Compound; Space group; Theory; Result
MgZn₇O₈; P3m1; Meep, on r²SCAN with the gap of HSE06; efficiency of a flat lens's zone at 532 nm 25 %
NaAgGa₆(112) slab; P4/mmm; r2SCAN; surface energy 0.74 J/m²